Simulation summary

compound  space group  system  method  remark  result
NaS3  Imm2  -  DFT-r2SCAN  -  formation enthalpy -0.5 eV atom⁻¹
bismuth niobate (BiNbO4)  Cmc21, #36  -  DFT-HSE06  -  formation enthalpy -2.1 eV atom⁻¹
NbOCl2Br  C2/m  at 2 GPa  PET-OMat-S+D3(BJ) (machine-learned potential)  -  lowest ω_opt(Γ) (< 0 if imaginary) -78.58 cm⁻¹
LaRu2SiAs  I4mm, #107  +0.5% (001) biaxial strain  DFT-HSE06  -  average DOS within approximately ±0.2 eV of the Fermi level 0.325 states/eV per atom
TaFeIr2  I-4m2  -  DFT-PBEsol  not the ground state  magnetization M 0.2 μB per atom
Ti6AgAl  P-6m2, #187  -  DFT (LDA)  doubtful: the average over energy may be far from the value at the Fermi level itself, and can even change the other way  average DOS within approximately ±0.2 eV of the Fermi level 1.482 states/eV per atom
Ta2Fe2MoNi  C2/m, #12  -  DFT-HSE06  -  calculated VBM–CBM gap 0.0 eV
Ca2Zn3S4Se  I-4m2, #119  -  DFT-HSE06  -  effective mass of electrons 0.27 mₑ